Simulation summary

compound, case, theory, remark, result
clean (111) surface of rhodium, "Pt atom (in C8H13Pt; bonded to 7 C) of the adsorbed product of the step Pt(MeCp)Me3 → Pt(MeCp)Me2* + Me*, coverage 1.01 per nm²", PBEsol ΔSCF on r²SCAN+rVV10 geometries, "not checked against measurements; the product may have lower forms; a charge-transfer final state, so the main line may lie higher; about the mean of a spin-split line; less sure for a transition metal in a compound", "core-level Pt 4f7/2 binding-energy shift (relative to Pt bonded to 8 C in gaseous Pt(MeCp)Me3, after adding the adsorbate-free surface's work function) -2.02 eV"
clean (110) surface of molybdenum, "Pt atom (bonded to 4 C, and to 4 Mo of the surface) of intact adsorbed Pt(MeCp)Me3, coverage 0.89 per nm²", r²SCAN ΔSCF on r²SCAN+rVV10 geometries, "not checked against measurements; partly dissociated, with a bond stretched by over 18%; less sure for a transition metal in a compound", "core-level Pt 4f7/2 binding-energy shift (relative to Pt bonded to 8 C in gaseous Pt(MeCp)Me3, after adding the adsorbate-free surface's work function) -1.46 eV; initial-state part of the Pt 4f7/2 shift (relative to Pt bonded to 8 C in gaseous Pt(MeCp)Me3, after adding the adsorbate-free surface's work function) 1.22 eV; final-state (screening) part of the Pt 4f7/2 shift (relative to Pt bonded to 8 C in gaseous Pt(MeCp)Me3, after adding the adsorbate-free surface's work function) -2.68 eV"